Simulation summary

At the r2SCAN+rVV10 level, orthorhombic Na$_{4}$TlBr$_{5}$ (Immm, no. 71) shows a net magnetization of 0.00 μ_B/atom.
At the DFT (r2SCAN) level, KSrRh4As4 (P4/mmm) shows a net magnetization of 0.00 μ_B/atom.